C replacing Al in w-AlN (charge +2, Cs symmetry, local vibrational mode: the highest of 3) was studied in PBEsol at r2SCAN's lattice, where its mode frequency (harmonic) equals 1105 cm^-1.
The band of the torsion of OH bonded to Si (mixed with the bend of OH bonded to Al; the lower in wavenumber of 2 such; one mode per cell) at the reacting site after the step Al-O-H* + Hf(NMe2)4 → Al-O-Hf(NMe2)3* + HNMe2 (earlier: AlMe3 monomer binds at O-H and loses Me as CH4, then H2O replaces the grafted group's Me with OH, releasing CH4 (twice)) on Q³ α-cristobalite SiO2(101) surface (4.9 SiOH nm⁻²) (1.6 nm² cell) was studied in r2SCAN+rVV10 (remark: such values missed their lab check in r2SCAN+rVV10; the product may have lower forms), where its harmonic normal-mode frequency equals 936 cm^-1.
Ru replacing Ti in rutile TiO2 (charge 0, spin 1, about D2h symmetry) was studied in DD-PBE0 on HSE06 geometries, where its summed spin population Σρ(O) equals 0.51 electrons, its summed spin population Σρ(Ru) equals 1.44 electrons and its summed spin population Σρ(Ti) equals 0.05 electrons.
the reaction W((CH3)3CN)2(N(CH3)2)2(g) + 12 O3(g) → W(s) + 12 CO(g) + 15 H2(g) + 2 N2(g) + 12 O2(g) was studied in rev-vdW-DF2 (remark: this method missed its lab check, putting depositions too far uphill), where its ΔE_elec of reaction equals -18.57 eV, its Gibbs free energy of reaction at 200 °C and 1 bar partial pressure of each gas equals -40.81 eV, its Gibbs free energy of reaction at 300 °C and 1 bar partial pressure of each gas equals -44.71 eV and its Gibbs free energy of reaction at 400 °C and 1 bar partial pressure of each gas equals -48.60 eV.
Within DD-r2SCAN + one-dimensional multiphonon theory with HSE06 coupling, Hf replacing Si next to a N vacancy in beta-Si3N4 (on the N site with 3 Si neighbours at a mean 1.73 Å, net spin 0 μB at charge +1 and 1 μB at charge 0) (remark: other routes probably dominate; such values missed their lab check badly, and real capture can be far faster) is found to have a direct multiphonon-emission cross section for valence-band hole capture at 300 K, q = 0 of 1.2e-23 cm².
The ligand transfer F* + TiCl4 → Cl* + TiFCl3, which hands Cl to a top Mg atom (originally bonded to 5 F) on (110) MgF2 surface (1.58 nm² cell) was studied in ωB97M-V//r2SCAN+rVV10 (remark: not checked against measurements; the ligand ends on another atom), where its ΔE_rxn (separated reactants → separated products) equals 0.08 eV.
Within r2SCAN, a regular Hf–O bond near the a-HfO2/a-SiO2 interface (model 2) (0.9 Å into the amorphous HfO2 from interface 1, total charge 0, reaction: among the atoms of Hf-O + H2, a step that breaks Hf-O and H-H and forms Hf-O, Hf-H, Hf-O and O-H) (remark: one path at one site in one model; may include a change elsewhere in the stack; not checked against measurements) is found to have an E_IS − E(site⁰) − E(H2, gas) of 1.23 eV.
the cleavage of the In–As bond by aqueous OH⁻ in the In(OH)2(H2O)-AsH2 cluster model of InAs (1 further explicit water, etchant at 1 mol/L, hydrolysis) was studied in ωB97M-V/C-PCM//B3LYP-D4 (remark: this method missed its lab check; the metal has fewer neighbors than in many solids, so may react far more easily than its film; the metal may hold too few waters; with so few waters the barrier may be far off; ωB97M-V's barriers on metals are below measured ones), where its free energy of activation ΔG_act (25 °C, max. rise from reactants or any prior minimum) equals 107.9 kJ mol⁻¹ and its lg(k/s⁻¹) per bond from Eyring theory at 25 °C and c(etchant) = 1 mol/L equals -6.1.